{"compound": "GaAl3As3Sb", "space_group": "Cm", "system": "-1.5% biaxial strain in the (100) plane", "method": "hybrid DFT (HSE06)", "computed minimum direct band gap [eV]": 1.543, "E(ε) − E(0) [meV/atom]": 5.556, "mean biaxial stress (tension positive) [GPa]": -2.487}
{"compound": "α-silicon nitride", "space_group": "P31c, #159", "system": "strained +6.75% in shear between [0001] and [112̄0]", "method": "DFT-PBEsol", "E(ε) − E(0) [meV/atom]": 18.45, "shear stress [GPa]": 8.354}